At the HSE06 on r2SCAN geometries level, a Zn atom (neighbours O at 1.90, 1.97 and 2.03 Å; H at 1.65 Å; nearest metal Ga at 2.97 Å; 1.65 Å from the defect) at an O vacancy holding two H (charge +2; as one H on metal and a hydroxyl; the missing O was bonded to 3 In and 1 Zn; nearest metals Zn at 1.7 Å, In at 2.2 Å, In at 2.3 Å, In at 2.5 Å and Zn at 3.0 Å) in amorphous InGaZnO4 (remark: such values missed their lab check; a learned potential made the glass) shows an electric quadrupole interaction constant C_Q(⁶⁷Zn) of -21.1 MHz and a η$_Q$ of 0.58.